formula; method; remark; reaction energy (each species adsorbed separately) [eV]
elementary step CH3C(O)2CHC(CH3)O* + O* → CH3C(O)2CHC(CH2)O* + OH* on Ir(100); RPBE//rev-vdW-DF2; not checked against measurements; -0.67